Calculated properties

Within r2SCAN+rVV10, the reaction H* + H* → H2(g) (recombinative desorption) at neighbouring atoms of two dimers in one row (Ge-H and Sn-H) on H-terminated Ge(001)-(2×1) (2.56 nm² simulation cell) (remark: not checked against measurements) is found to have an overall reaction energy, products separated of 1.22 eV, a surface reaction energy excluding product desorption of 1.15 eV and a product desorption energy of 0.07 eV.

a freestanding ZrO₂ membrane with (111) faces and 6 cation layers, derived from the polar oIII polymorph (Pca2_1) (polar axis along c, 1×2 supercell (92 Å²) with 2 OH⁻ adsorbed on the positive surface and 2 H⁺ on the negative surface, 2 Al substituting for Zr and 1 oxygen vacancy, dopants in the outermost cation layer of the positive polar surface) was studied in r2SCAN+rVV10 (remark: not checked against measurements; includes a lasting rearrangement of the host), where its dissolution energy of α-Al₂O₃ in the host, with monoclinic ZrO₂ expelled equals 0.369 eV per Al.

Within r2SCAN+rVV10, the reaction N-H* + Ti(OMe)4 → N-Ti(OMe)3* + MeOH (first ligand exchange) on β-Si3N4(0001) with 6.0 NH2 and 6.0 NH per nm² (1.50 nm² cell) (remark: this method missed its lab check on barriers) is found to have an activation energy Ea measured from the adsorbed state of 0.71 eV, a transition-state energy relative to the separated reactants of -0.27 eV, a reverse barrier from the adsorbed products of 0.23 eV and an overall Ea (max. rise from any state to a later state, incl. desorption) of 1.07 eV.

Within rev-vdW-DF2, B diffusion along the coincidence interface of Rh(111) with two sheets of graphene (coincidence lattice of 13:16 surface meshes, azimuthal rotation 13.9°, graphene strained by -1.6% and -1.6%) (remark: the same calculation in r2SCAN missed its lab check; an idealized interface) is found to have a Q along [1̄01] (formation + migration) of 0.60 eV, a Q along [12̄1] (formation + migration) of 0.60 eV, an activation energy in the easiest direction minus the bulk value of -1.50 eV and an Ea,gb(min) − Ea,bulk + ΔE_seg of -1.88 eV.